Relaxed structures from a DFT study of As on Ga's site at the Ga core of the 30° Shockley partial in GaP (F-43m)

They can include metastable forms and reference structures, such as a clean host or a free molecule. Learned potentials proposed many of the starting structures, and made any amorphous part.

The defect in the dipole's cell (AsGa287P288), relaxed in r2SCAN:
576
Lattice="20.6184 -18.908 0.9328 19.5518 18.908 -0.8187 0 0 15.4207" pbc="T T T"
P 12.012 9.055 -0.334
Ga 27.62 9.81 -0.285
P 16.529 5.899 -0.165
Ga 25.432 6.665 -0.188
P 18.737 9.034 -0.153
P 25.406 9.023 -0.201
Ga 14.256 9.836 -0.221
P 14.28 12.205 -0.203
Ga 16.593 3.541 -0.097
Ga 23.274 3.522 -0.067
P 23.214 5.882 -0.133
Ga 18.762 6.675 -0.134
Ga 20.965 9.814 -0.149
P 20.969 12.174 -0.121
Ga 16.526 12.976 -0.131
Ga 23.19 12.956 -0.149
P 16.592 15.338 -0.056
P 23.215 15.316 -0.08
P 21.056 2.739 -0.046
Ga 18.836 16.135 -0.03
P 12.469 -0.445 0.144
P 18.947 -0.404 0.08
P 25.478 -0.429 0.126
Ga 14.622 0.397 0.062
Ga 21.161 0.38 0.072
Ga 19.089 -2.762 0.185
Ga 12.49 -2.812 0.278
Ga 25.787 -2.766 0.263
P 28.16 -6.668 0.407
Ga 10.313 -6.069 0.444
P 30.403 -3.438 0.42
Ga 30.396 -5.82 0.503
P 10.345 -3.753 0.453
P 8.069 -6.754 0.563
Ga 5.867 -2.794 0.682
Ga 32.674 -2.699 0.819
P 5.916 -0.415 0.818
Ga 3.77 0.425 0.918
P 39.648 -0.405 1.04
Ga 37.443 0.397 1.09
P 4.067 2.773 1.147
P 32.844 -0.35 1.188
Ga 6.335 3.545 1.217
P 6.388 5.907 1.321
Ga 33.154 3.599 1.421
P 33.195 5.944 1.459
Ga 8.64 6.667 1.507
P 9.218 -0.608 1.613
P 10.986 2.698 1.63
P 30.949 2.851 1.591
Ga 28.764 6.672 1.573
P 28.746 9.031 1.609
Ga 10.891 9.868 1.571
Ga 13.211 3.535 1.742
P 13.159 5.898 1.667
P 26.549 5.893 1.731
Ga 15.397 6.683 1.746
P 15.382 9.046 1.719
Ga 24.297 9.806 1.735
Ga 26.594 3.533 1.8
P 19.878 5.887 1.804
Ga 22.103 6.668 1.794
P 22.076 9.027 1.776
Ga 17.62 9.823 1.771
P 17.636 12.185 1.797
P 24.294 12.164 1.76
Ga 19.868 12.969 1.815
P 17.715 2.747 1.856
P 24.381 2.742 1.873
Ga 19.939 3.528 1.87
P 19.923 15.331 1.889
Ga 22.15 16.13 1.874
P 15.64 -0.402 2.045
P 22.248 -0.412 2.032
P 28.825 -0.395 1.956
Ga 11.304 0.374 1.997
Ga 17.851 0.391 2.011
Ga 24.437 0.383 2.033
P 18.02 -16.142 2.099
Ga 20.243 -15.343 2.074
P 20.213 -3.551 2.124
Ga 15.77 -2.762 2.14
Ga 22.434 -2.767 2.136
P 20.299 -12.983 2.155
Ga 15.859 -12.188 2.206
Ga 22.53 -12.197 2.172
P 15.861 -9.833 2.237
P 22.547 -9.836 2.204
Ga 18.081 -9.049 2.199
P 18.055 -6.692 2.19
P 24.768 -6.693 2.234
Ga 20.278 -5.908 2.181
P 13.566 -3.569 2.223
P 26.954 -3.541 2.228
Ga 30.904 0.599 2.237
Ga 24.782 -9.053 2.254
Ga 13.605 -5.931 2.259
Ga 27.005 -5.898 2.308
Ga 9.191 -2.897 2.304
Ga 29.185 -2.705 2.278
P 29.278 -9.86 2.403
Ga 11.413 -9.096 2.355
P 11.4 -6.742 2.39
P 31.528 -6.66 2.459
Ga 6.957 -5.97 2.503
P 6.976 -3.617 2.555
Ga 7.224 0.389 2.626
Ga 33.78 -5.905 2.651
P 33.836 -3.542 2.722
Ga 36.102 -2.774 2.811
P 2.745 -0.409 2.848
Ga 0.549 0.405 2.895
P 36.338 -0.414 2.997
Ga 34.14 0.366 3.081
P 7.505 2.71 3.131
P 34.253 2.753 3.296
Ga 32.091 6.715 3.408
Ga 9.781 3.449 3.483
Ga 29.873 3.68 3.527
P 9.775 5.839 3.466
P 29.856 6.003 3.521
P 12.013 9.05 3.524
Ga 12.012 6.67 3.571
Ga 14.256 9.832 3.636
Ga 27.634 9.812 3.556
P 14.344 2.745 3.714
P 27.714 2.753 3.72
P 16.523 5.893 3.691
P 23.222 5.891 3.722
Ga 18.757 6.673 3.723
Ga 25.441 6.678 3.663
P 18.737 9.034 3.701
P 25.413 9.035 3.652
Ga 20.967 9.817 3.706
P 14.279 12.199 3.656
P 20.98 12.18 3.732
Ga 16.522 12.973 3.727
Ga 23.206 12.966 3.704
P 21.06 2.744 3.812
Ga 16.582 3.532 3.763
Ga 23.275 3.532 3.79
P 16.582 15.334 3.804
P 23.262 15.332 3.77
Ga 18.822 16.132 3.828
P 18.973 -0.404 3.943
Ga 14.466 0.393 3.942
Ga 21.171 0.387 3.946
Ga 27.789 0.37 3.905
P 21.344 -16.137 3.994
Ga 16.909 -15.346 4.04
Ga 23.581 -15.338 4.013
Ga 19.102 -2.761 4.044
P 12.225 -0.42 4.043
P 25.587 -0.404 3.96
P 16.963 -12.983 4.116
P 23.645 -12.978 4.102
Ga 19.185 -12.194 4.089
P 19.196 -9.833 4.124
Ga 21.425 -9.048 4.128
P 21.404 -6.689 4.116
Ga 16.945 -5.909 4.12
Ga 23.636 -5.907 4.147
P 16.89 -3.552 4.066
P 23.575 -3.55 4.083
Ga 12.436 -2.776 4.138
Ga 25.806 -2.755 4.124
Ga 25.887 -12.196 4.172
P 25.916 -9.83 4.195
Ga 14.754 -9.056 4.176
P 14.731 -6.702 4.173
P 12.542 -9.852 4.255
Ga 28.159 -9.04 4.305
P 28.168 -6.663 4.26
Ga 10.258 -5.913 4.306
P 10.22 -3.52 4.322
P 30.435 -3.439 4.267
P 8.062 -6.737 4.413
Ga 30.41 -5.827 4.352
Ga 5.941 -2.795 4.53
P 6.201 -0.427 4.626
Ga 32.732 -2.734 4.659
Ga 3.958 0.397 4.736
Ga 31.006 0.606 4.724
P 39.6 -0.407 4.907
P 33.076 -0.41 5.037
Ga 37.403 0.402 4.96
P 4.101 2.76 4.99
Ga 6.355 3.535 5.056
Ga 33.19 3.61 5.246
P 6.399 5.902 5.165
P 33.21 5.956 5.313
P 30.995 2.864 5.397
Ga 8.646 6.669 5.355
Ga 10.893 9.871 5.426
P 10.942 2.674 5.511
P 13.146 5.883 5.529
Ga 28.747 6.735 5.471
P 28.739 9.076 5.482
Ga 13.19 3.512 5.608
Ga 26.6 3.541 5.635
P 26.55 5.903 5.586
Ga 15.389 6.674 5.603
Ga 22.105 6.67 5.648
P 15.379 9.039 5.576
P 22.075 9.028 5.631
Ga 17.618 9.818 5.625
Ga 24.298 9.804 5.592
P 17.64 12.18 5.649
P 24.289 12.16 5.622
P 24.393 2.746 5.723
P 17.719 2.75 5.71
Ga 19.943 3.533 5.725
P 19.88 5.891 5.659
Ga 19.872 12.968 5.666
P 19.932 15.33 5.732
Ga 22.159 16.134 5.713
P 15.655 -0.404 5.845
P 29.077 -0.331 5.8
Ga 17.856 0.394 5.839
P 18.011 -16.138 5.95
Ga 20.236 -15.337 5.928
P 22.299 -0.403 5.884
Ga 24.509 0.387 5.877
P 20.298 -12.977 6.009
Ga 22.528 -12.185 6.027
Ga 20.286 -5.901 6.039
P 13.569 -3.569 6.046
P 20.224 -3.543 5.984
Ga 15.772 -2.763 5.981
Ga 22.449 -2.759 5.994
Ga 11.173 0.364 6.047
Ga 15.871 -12.178 6.06
P 15.868 -9.823 6.096
P 22.552 -9.824 6.059
Ga 18.089 -9.041 6.057
Ga 24.789 -9.04 6.11
P 18.062 -6.684 6.05
P 24.784 -6.676 6.089
Ga 13.612 -5.927 6.1
P 26.994 -3.512 6.08
Ga 29.235 -2.671 6.121
Ga 11.416 -9.083 6.182
P 11.404 -6.735 6.184
Ga 27.024 -5.878 6.162
P 29.281 -9.858 6.256
P 31.529 -6.656 6.318
Ga 6.953 -5.985 6.369
P 6.952 -3.635 6.449
Ga 9.158 -2.894 6.372
Ga 33.784 -5.909 6.514
P 33.84 -3.547 6.596
P 2.789 -0.403 6.633
Ga 36.103 -2.766 6.675
Ga 0.593 0.407 6.693
Ga 7.088 0.409 6.681
P 36.317 -0.403 6.886
Ga 34.12 0.427 6.975
P 7.465 2.739 7.01
P 9.157 -0.601 7.061
P 34.259 2.79 7.152
Ga 29.886 3.609 7.336
P 9.766 5.854 7.325
Ga 32.091 6.731 7.256
Ga 9.757 3.47 7.352
P 29.873 5.96 7.365
Ga 12.007 6.678 7.428
P 12.011 9.059 7.382
Ga 27.62 9.818 7.428
P 16.528 5.902 7.547
Ga 25.437 6.669 7.522
P 25.408 9.026 7.511
Ga 14.258 9.831 7.494
P 14.286 12.197 7.514
P 14.367 2.746 7.567
P 27.713 2.778 7.566
Ga 16.591 3.545 7.615
Ga 23.283 3.529 7.644
P 23.218 5.888 7.578
Ga 18.76 6.678 7.578
P 18.736 9.037 7.559
Ga 20.965 9.816 7.562
P 20.969 12.176 7.59
Ga 16.531 12.971 7.579
Ga 23.19 12.957 7.562
P 23.214 15.317 7.631
Ga 27.916 0.429 7.716
P 21.064 2.744 7.665
P 16.604 15.331 7.651
Ga 18.847 16.133 7.678
P 21.36 -16.135 7.833
P 18.958 -0.397 7.794
P 25.692 -0.384 7.791
Ga 14.616 0.4 7.776
Ga 21.175 0.385 7.789
Ga 16.924 -15.337 7.897
Ga 23.594 -15.338 7.853
P 23.652 -12.977 7.947
Ga 19.194 -12.188 7.946
P 16.878 -3.542 7.921
P 23.601 -3.535 7.936
Ga 19.096 -2.754 7.897
P 12.465 -0.443 7.857
P 16.972 -12.975 7.972
Ga 25.895 -12.201 8.019
P 19.206 -9.827 7.979
P 25.92 -9.831 8.048
Ga 14.748 -9.047 8.031
Ga 21.433 -9.04 7.985
P 14.72 -6.689 8.03
P 21.417 -6.68 7.971
Ga 16.939 -5.901 7.975
Ga 23.65 -5.894 8.002
Ga 12.489 -2.81 7.99
Ga 25.836 -2.739 7.976
P 12.527 -9.823 8.11
P 28.17 -6.658 8.118
P 30.429 -3.432 8.131
Ga 28.161 -9.037 8.159
Ga 10.314 -6.066 8.156
Ga 30.41 -5.821 8.212
P 10.344 -3.751 8.165
P 8.069 -6.748 8.276
Ga 5.867 -2.795 8.392
Ga 32.711 -2.718 8.514
P 5.914 -0.416 8.529
Ga 3.769 0.426 8.629
P 39.698 -0.409 8.738
Ga 37.511 0.401 8.771
P 32.965 -0.367 8.868
P 4.067 2.775 8.857
Ga 6.335 3.547 8.928
P 6.389 5.911 9.031
Ga 33.198 3.626 9.107
P 33.214 5.967 9.162
Ga 8.641 6.673 9.218
P 9.215 -0.607 9.325
P 10.984 2.699 9.341
P 30.976 2.935 9.266
Ga 28.759 6.714 9.313
P 28.744 9.061 9.336
Ga 10.891 9.881 9.286
P 13.158 5.899 9.38
P 26.557 5.898 9.443
P 15.383 9.047 9.435
Ga 24.298 9.808 9.447
Ga 13.209 3.536 9.454
Ga 26.615 3.536 9.514
P 19.879 5.89 9.513
Ga 15.397 6.684 9.459
Ga 22.104 6.67 9.504
P 22.076 9.029 9.486
Ga 17.62 9.824 9.484
P 17.637 12.186 9.512
P 24.294 12.165 9.472
Ga 19.868 12.97 9.528
P 17.716 2.749 9.565
P 24.404 2.746 9.574
Ga 19.941 3.532 9.578
P 19.923 15.332 9.604
Ga 22.15 16.13 9.587
P 22.325 -0.4 9.714
P 28.962 -0.34 9.717
Ga 11.301 0.375 9.709
Ga 17.85 0.393 9.718
Ga 24.545 0.388 9.703
P 18.045 -16.139 9.791
Ga 20.261 -15.337 9.776
P 20.23 -3.54 9.83
Ga 15.771 -2.759 9.85
Ga 22.456 -2.756 9.843
P 15.64 -0.399 9.754
Ga 31.07 0.685 9.775
P 20.309 -12.976 9.862
Ga 15.878 -12.173 9.912
Ga 22.538 -12.188 9.881
P 15.871 -9.82 9.945
P 22.556 -9.826 9.914
Ga 18.092 -9.038 9.909
P 18.065 -6.681 9.899
P 24.785 -6.675 9.945
Ga 20.289 -5.898 9.89
P 13.567 -3.565 9.934
P 26.991 -3.509 9.944
Ga 24.792 -9.039 9.964
Ga 13.608 -5.925 9.971
Ga 27.023 -5.874 10.022
Ga 9.19 -2.896 10.016
Ga 29.231 -2.677 9.999
P 29.28 -9.852 10.115
Ga 11.417 -9.083 10.072
P 11.402 -6.733 10.104
P 31.527 -6.64 10.182
Ga 6.957 -5.97 10.218
P 6.975 -3.616 10.268
Ga 7.219 0.39 10.337
Ga 33.786 -5.9 10.365
P 33.848 -3.534 10.438
Ga 36.122 -2.776 10.517
P 2.748 -0.408 10.563
Ga 0.553 0.407 10.613
P 36.44 -0.424 10.676
Ga 34.282 0.398 10.712
P 7.502 2.711 10.843
P 34.303 2.765 10.973
Ga 32.102 6.71 11.115
Ga 9.779 3.45 11.194
Ga 29.873 3.667 11.215
P 9.774 5.841 11.177
P 29.867 5.991 11.24
P 12.012 9.055 11.235
Ga 12.011 6.674 11.282
Ga 14.255 9.837 11.35
Ga 27.632 9.817 11.284
P 14.345 2.744 11.423
P 27.72 2.752 11.441
P 16.523 5.893 11.402
P 23.223 5.888 11.429
Ga 18.757 6.673 11.433
Ga 25.441 6.675 11.375
P 18.738 9.035 11.413
P 25.413 9.033 11.364
Ga 20.967 9.817 11.418
P 14.276 12.206 11.373
P 20.98 12.18 11.444
Ga 16.521 12.975 11.441
Ga 23.205 12.967 11.416
P 21.065 2.743 11.513
Ga 16.582 3.532 11.472
Ga 23.281 3.528 11.492
P 16.579 15.337 11.523
P 23.26 15.333 11.484
Ga 18.819 16.133 11.543
P 18.989 -0.403 11.635
Ga 21.195 0.385 11.623
P 21.345 -16.134 11.705
Ga 16.949 -15.335 11.733
Ga 23.582 -15.336 11.724
Ga 19.106 -2.76 11.748
P 25.629 -0.393 11.665
Ga 14.467 0.393 11.651
Ga 27.848 0.372 11.71
P 16.978 -12.975 11.822
P 23.648 -12.975 11.812
Ga 19.197 -12.187 11.798
P 19.203 -9.827 11.833
Ga 21.43 -9.043 11.838
P 21.409 -6.683 11.826
Ga 16.948 -5.908 11.828
P 16.893 -3.55 11.773
P 23.587 -3.542 11.791
Ga 12.436 -2.775 11.849
Ga 25.82 -2.744 11.843
P 12.225 -0.42 11.753
Ga 25.889 -12.191 11.882
P 25.919 -9.823 11.905
Ga 14.757 -9.056 11.886
P 14.733 -6.702 11.882
Ga 23.642 -5.901 11.858
P 12.545 -9.855 11.967
Ga 28.162 -9.027 12.016
P 28.172 -6.646 11.977
Ga 10.258 -5.912 12.021
P 10.22 -3.519 12.035
P 30.418 -3.382 12.018
P 8.061 -6.734 12.132
Ga 30.408 -5.786 12.076
Ga 5.939 -2.794 12.243
P 6.196 -0.425 12.34
As 31.156 0.54 12.28
Ga 32.725 -2.706 12.358
Ga 3.952 0.398 12.453
P 39.598 -0.405 12.628
P 33.231 -0.358 12.651
Ga 37.401 0.406 12.684
P 4.097 2.761 12.704
Ga 6.352 3.536 12.768
Ga 33.243 3.586 12.929
P 6.398 5.903 12.875
P 31.062 2.77 13.024
P 33.212 5.932 13.018
Ga 8.645 6.671 13.065
Ga 10.891 9.878 13.135
P 10.943 2.674 13.22
P 13.147 5.882 13.238
Ga 28.753 6.702 13.195
P 28.742 9.051 13.198
Ga 13.191 3.512 13.318
P 26.546 5.896 13.298
Ga 15.39 6.674 13.313
P 15.38 9.039 13.286
P 22.075 9.025 13.341
Ga 17.618 9.819 13.337
Ga 24.296 9.802 13.303
P 24.288 12.159 13.332
P 17.721 2.747 13.416
P 24.382 2.741 13.428
Ga 19.945 3.529 13.43
Ga 26.59 3.535 13.358
P 19.88 5.887 13.367
Ga 22.105 6.666 13.357
P 17.638 12.181 13.363
Ga 19.87 12.969 13.378
P 19.928 15.331 13.447
Ga 22.156 16.135 13.426
P 15.662 -0.407 13.55
Ga 17.865 0.39 13.537
Ga 20.236 -15.339 13.642
P 22.274 -0.41 13.575
Ga 24.477 0.38 13.562
P 18.01 -16.135 13.664
P 20.297 -12.98 13.721
Ga 22.526 -12.189 13.738
Ga 20.28 -5.907 13.748
P 20.217 -3.549 13.691
Ga 15.772 -2.766 13.689
Ga 22.44 -2.766 13.698
P 28.924 -0.281 13.716
Ga 15.874 -12.189 13.767
P 15.865 -9.834 13.805
P 22.547 -9.83 13.77
Ga 18.085 -9.048 13.767
Ga 24.783 -9.046 13.821
P 18.057 -6.69 13.759
P 24.772 -6.687 13.801
Ga 13.611 -5.933 13.81
P 13.569 -3.573 13.755
P 26.976 -3.523 13.799
Ga 11.175 0.364 13.758
Ga 11.414 -9.094 13.895
P 11.403 -6.744 13.895
Ga 27.006 -5.88 13.879
Ga 29.178 -2.588 13.872
P 29.28 -9.855 13.966
P 31.524 -6.647 14.03
Ga 6.951 -5.982 14.083
Ga 9.158 -2.894 14.083
Ga 33.773 -5.887 14.223
P 6.952 -3.632 14.161
P 33.818 -3.515 14.31
Ga 36.086 -2.76 14.39
P 2.776 -0.401 14.352
Ga 0.574 0.405 14.42
Ga 7.09 0.409 14.392
P 36.267 -0.394 14.6
Ga 34.064 0.45 14.743
P 7.466 2.739 14.72
P 9.159 -0.601 14.77
P 34.248 2.801 14.881
Ga 29.869 3.425 15.047
P 9.766 5.853 15.034
Ga 32.073 6.684 14.965
Ga 9.758 3.47 15.062
P 29.878 5.834 15.052
Ga 12.008 6.676 15.136
P 14.369 2.744 15.276
P 27.652 2.718 15.288
Ga 27.643 0.345 15.469
P 21.35 -16.137 15.553
Ga 16.921 -15.34 15.616
Ga 23.588 -15.341 15.568
P 16.872 -3.55 15.631
P 23.562 -3.562 15.649
P 16.964 -12.981 15.686
P 23.648 -12.981 15.659
Ga 19.186 -12.195 15.658
Ga 25.891 -12.206 15.731
P 19.196 -9.836 15.69
Ga 14.737 -9.067 15.741
Ga 21.423 -9.053 15.695
P 14.713 -6.705 15.739
P 21.399 -6.696 15.682
Ga 16.932 -5.911 15.685
Ga 23.628 -5.916 15.712
P 12.517 -9.859 15.818
P 25.915 -9.837 15.758
Ga 28.157 -9.044 15.87
